First-principles data

We ran r2SCAN+rVV10 on 6.25 cat.% Ge-doped ZrO<sub>2</sub> in the antipolar o-phase (Pbca) with the dopant atoms progressively filling adjoining cation layers perpendicular to the b direction of the ferroelectric cell (unstrained Zr<sub>30</sub>Ge<sub>2</sub>O<sub>64</sub> supercell) and found that its average QTAIM atomic charge of Ge is 2.50 e, its average QTAIM atomic charge of Zr is 2.69 e and its average QTAIM atomic charge of O is -1.34 e.